Calculated properties

[PW91] Sc2GaN3 (space group I4/mmm), (001) surface, 6.6 Å film (remark: doubtful: it includes the strain energy of another functional's geometry): surface energy γ = 0.89 J/m2